Computed values

With r²SCAN+rVV10, we obtain for TeO<sub>2</sub>(100) with a Ru(0001) overlayer (remark: this method failed its lab check) an ideal work of separation of 1.17 J m⁻², a W<sub>ad</sub> (capped at 2γ_metal) of 1.17 J m⁻² and a contact angle of 130 degrees.
Calculations on a-Ge<sub>0.8</sub>Mg<sub>0.2</sub>O<sub>1.8</sub> on 4H-SiC with r2SCAN (remark: a learned potential made the glass) yield a dielectric layer mass density of 3.689 g/cc and an electronic dielectric constant of the gate insulator of 2.677.
Calculations on Ca-terminated CaTiO<sub>3</sub>(010) with a NiAl(110) overlayer with r²SCAN+rVV10 yield an interfacial spacing d of 2.44 angstrom.
With r²SCAN+rVV10 with HSE06 band edges, we obtain for a TiSi<sub>2</sub>(001) (Fddd)/Sb<sub>2</sub>Se<sub>3</sub>(100) (Pnma) stack (remark: this method failed a lab check: a barrier's change between two metals on one substrate) a Schottky barrier height for electrons of 0.59 eV and a Schottky barrier height for holes of 0.75 eV.
Calculations on S incorporated on the As sublattice at the Al<sub>0.25</sub>Ga<sub>0.75</sub>As-on-GaAs(001) interface (1.56·10¹⁴ at./cm²) with r2SCAN yield an energy for As-site substitution in the GaAs interior with respect to the main interfacial site of 0.09 eV, an E(As site, 8th atomic layer of GaAs) − E(main interface site) of 0.09 eV, an energy on the As site in the fourth atomic layer of GaAs relative to the main interface site of 0.10 eV, an energy at the As site in the second atomic layer of GaAs relative to the main interface site of 0.09 eV, an energy on the As site in the first atomic layer of Al<sub>0.25</sub>Ga<sub>0.75</sub>As relative to the main interface site of 0.00 eV and an energy for As-site substitution in the Al<sub>0.25</sub>Ga<sub>0.75</sub>As interior with respect to the main interfacial site of 0.00 eV.
With r²SCAN+rVV10 with HSE06 band edges, we obtain for Fm-3m K2O(110) on P-4m2 HgCdTe2(001) [zincblende (100)] a VBO (film relative to the substrate) of -0.16 eV and a CBO (film relative to the substrate) of 2.62 eV.
With HSE06 + SOC, we obtain for the interface of Si<sub>1−x</sub>Ge<sub>x</sub> (x = 0.03125) with Si<sub>1−x</sub>Ge<sub>x</sub> (x = 0.28125) grown on Si(001) a CBO (second layer relative to the first layer) of 0.081 eV, a VBO (first layer relative to the second layer) of -0.263 eV, a calculated bandgap of the first layer of 1.097 eV and a calculated bandgap of the second layer of 0.915 eV.
With r²SCAN+rVV10, we obtain for BN(110) (F-43m) on top of Pt(100) (Fm-3m) (remark: this method missed its lab check) a static relative permittivity of the film normal to the interface of 7.14.
Calculations on InVO<sub>4</sub>(011) (Cmcm) on top of InS(101) (Pnnm) with r²SCAN+rVV10 yield an ideal work of separation of 0.70 J m⁻², a minimum interfacial distance of 2.26 angstrom and a dipole-induced potential shift at the interface of 0.38 eV.
Calculations on amorphous B1O0.91N0.39 on 4H-SiC with r²SCAN with hybrid band edges (remark: a learned potential made the glass) yield a VBO (semiconductor relative to the insulator) of 1.243 eV.
With r²SCAN with HSE06 band edges, we obtain for V<sub>3</sub>Ge on top of Si(001) a Schottky barrier height for electrons of 0.45 eV and a Schottky barrier height for holes of 0.66 eV.
Calculations on a Ru<sub>3</sub>Os gate electrode on a-HfO<sub>2</sub> with r2SCAN (remark: a learned potential made the glass; this method failed a lab check: effective work function on HfO₂) yield a WF_eff of 4.439 eV.
Calculations on Fm-3m TaN(100) on P42/nmc ZrO2(001) with r²SCAN+rVV10 yield a minimum interfacial distance of 2.06 angstrom and a dipole-induced potential shift at the interface of -1.19 eV.
Calculations on LaScO3/PbZr0.5Hf0.5O3 on PbZr0.5Hf0.5O3(001) with a dielectric-dependent hybrid + SOC (remark: this method failed a lab check: barrier for electrons) yield a CBO (second layer relative to the first layer) of -1.790 eV.
With r²SCAN+rVV10 with HSE06 band edges, we obtain for a film of La<sub>2</sub>O<sub>3</sub>(01-11) (P-3m1) on WO<sub>3</sub>(001) (P4/nmm) a VBO (film relative to the substrate) of 1.13 eV and a CBO (film relative to the substrate) of 4.74 eV.
With r²SCAN+rVV10 with HSE06 band edges, we obtain for a film of InGa<sub>3</sub>N<sub>4</sub>(010) (Cm) [wurtzite (11-20)] on PbTiO<sub>3</sub>(100) (Pm-3m) a VBO (film relative to the substrate) of 0.38 eV and a CBO (film relative to the substrate) of -0.14 eV.